DFT results

| Compound | Space group | Functional | Ratio of absorption cross-section to particle volume for a small sphere suspended in water at wavelengths of 400 to 700 nm [μm²/μm³] | Ratio of absorption cross-section to particle volume for a small sphere suspended in water at wavelengths of 700 to 1350 nm [μm²/μm³] |
|---|---|---|---|---|
| Ti2IrN | R-3m | r2SCAN meta-GGA | 13 | 3.9 |
| Pd6SnTe2 | I4mm | r2SCAN meta-GGA | 23 | 4.2 |
| MgPdAgZn | F4̄3m, no. 216 | r2SCAN meta-GGA | 42 | 0.60 |
| Zr₂NbIn | P4/mmm, no. 123 | r2SCAN meta-GGA | 11 | 6.1 |
| Ti₃CrRh₂ | P4/mmm, no. 123 | r2SCAN meta-GGA | 10 | 4.3 |
| Au6AlGe | I4/mmm | r2SCAN meta-GGA | 15 | 4.1 |
| SrPtP₂ | Cmcm, no. 63 | r2SCAN meta-GGA | 11 | 3.5 |
| Ba₅Au₄In | P4/mmm, no. 123 | r2SCAN meta-GGA | 38 | 11 |